Simulation summary

Mn₃CoPtNi [P4mm, no. 99] by SevenNet-l3i5 (machine-learned potential) -> elastic stiffness constant C44 82.04 GPa, Poisson's ratio (Voigt–Reuss–Hill average) 0.324, polycrystalline longitudinal sound velocity 4.540 km/s, polycrystalline transverse sound velocity 2.316 km/s, Debye temperature from elastic constants 327.2 K
Cu₃AgAl₃ [P1, no. 1], P1 configuration, 50% heteroatomic pairs by PBEsol -> near-Fermi-level density of states (DOS, window half-width ≈ 0.4 eV) 0.289 states/eV per atom
Ba₂LaRuO₆ [R-3, no. 148], ε = +3% along [0001], all other strain components zero by evGW@r²SCAN -> calculated band-gap energy 2.51 eV
SrPbSn₂O₆ [P4₂/mcm, no. 132] by r²SCAN -> calculated band-gap energy 2.27 eV
PbRuO₃ [Pnma, no. 62], under 4 GPa pressure by PBEsol -> average volume per atom 11.8 Å³ per atom
Cs3K2AuBi2 [R-3m] by PET-OMat-S (machine-learned potential) -> bulk modulus 12 GPa
Pt4GeTe5 [R-3m], +1.2% biaxial strain in the (11-20) plane by r²SCAN -> average volume per atom 22.3 Å³ per atom
MgNa₂SiSe₄ [I-42m, no. 121] by HSE06 -> average electron effective mass 0.26 m0
LaIrFeB₂ [I-4m2, no. 119] by r²SCAN -> calculated band-gap energy 0.00 eV
CaF2-type platinum dialuminide, under uniaxial strain of +2% in the [111] direction by BEEF-vdW -> near-Fermi-level density of states (DOS, window half-width ≈ 0.2 eV) 0.403 states/eV per atom, ⟨v_F⟩ 9.808 10⁵ m/s, energy difference ΔE with respect to the unstrained lattice 3.132 meV/atom, uniaxial stress (+ tensile, − compressive) 2.488 GPa
C4H3As3 [Pc] by r²SCAN+D3(BJ) -> formation energy 0.56 eV per atom
CsRbMnCl₄Br₂ [I-4m2, no. 119] by PET-OMat-S (machine-learned potential) -> bulk modulus 9 GPa
LiAs₃O₈ [C2/m, no. 12], +3% biaxial (001) strain at constant perpendicular cell length by PBEsol -> calculated E_g (direct) 1.138 eV
CoPtNi₃Al₅ [I4mm, no. 107], +3% biaxial (001) strain at constant perpendicular cell length by PBEsol -> near-Fermi-level density of states (DOS, window half-width ≈ 0.4 eV) 0.537 states/eV per atom, energy difference ΔE with respect to the unstrained lattice 23.16 meV/atom, mean in-plane normal stress in the tension-positive convention 9.574 GPa
CsRbCu₂F₆ [I422, no. 97] by HSE06 -> calculated band-gap energy 0.00 eV
Be₂SeS [P-4m2, no. 115] by SCAN+rVV10 -> average volume per atom 15.6 Å³ per atom
Co₄ZnGa₃ [P4/mmm, no. 123] by PBEsol -> wavenumber of the lowest-lying optical phonon at the Brillouin zone centre (negative if imaginary) 103.1 cm⁻¹
CsRbAg2Br6 [P4/mmm], P4/mmm order with 33% unlike pairs by r²SCAN (remark: doubtful: the cells may differ in a second way, such as a distortion that only some of them made, so their differences needn't come from the stated change) -> average volume per atom 31.3 Å³ per atom
wolframite-type magnesium wolframate [P2/c, no. 13], under uniaxial strain of -1.5% in the [010] direction by SCAN -> energy difference ΔE with respect to the unstrained lattice 1.591 meV/atom, uniaxial stress (+ tensile, − compressive) -2.936 GPa
Ga₂Ge₃S₃Te₃ [R3m, no. 160] by HSE06 (remark: doubtful: it includes the strain energy of another functional's geometry) -> formation energy -0.18 eV per atom
Ti₃Fe₂Pt [P4/mmm, no. 123] by rSCAN -> near-Fermi-level density of states (DOS, window half-width ≈ 0.2 eV) 0.586 states/eV per atom
Mn₂SeTe [P3m1, no. 156], keeping the Cd₂SeTe lattice by WC -> largest on-site spin moment 4.424 Bohr magnetons
Zr2Ti4TaMoGe4 [I4mm] by PBEsol -> formation energy -0.59 eV per atom
Nb₂FeNi₉ [P4/mmm, no. 123] by PBEsol -> formation energy -0.18 eV per atom
CoPtAl2 [P21], +1.5% uniaxial strain along [100] by HSE06 (remark: doubtful) -> energy difference ΔE with respect to the unstrained lattice 2.270 meV/atom, uniaxial stress (+ tensile, − compressive) 3.523 GPa
Ga₈P₄As₃Sb [P3m1, no. 156], under uniaxial strain of +2% in the [11-20] direction by r²SCAN (remark: doubtful: the k-mesh, or the interpolation on it, may be too coarse) -> minimum first-shell distance around Sb 2.543 Å, maximum distance from Sb to its first-shell neighbors 2.647 Å
Zn₂LuSbO₆ [C2/m, no. 12] by TASK -> calculated band-gap energy 3.40 eV
AgInCdSiSe4 [I-4] by HSE06 -> average electron effective mass 0.40 m0
TiF3Cl [Pm-3m] by r²SCAN (remark: doubtful: the run may have ended in a false, metastable or unconverged electronic or spin state) -> near-Fermi-level density of states (DOS, window half-width ≈ 0.2 eV) 1.379 states/eV per atom, degree of spin polarisation around E_F 8.09 %
Ca₂YS₃ [P-3m1, no. 164] by r²SCAN -> formation energy -2.41 eV per atom
Zr₄Te₅S₃ [Cm, no. 8] by rVV10 (remark: doubtful: the average over energy may be far from the value at the Fermi level itself, and can even change the other way) -> near-Fermi-level density of states (DOS, window half-width ≈ 0.4 eV) 0.257 states/eV per atom
C₂N₂Se₃ [Pnma, no. 62] by DD-RSH-CAM -> calculated band-gap energy 3.95 eV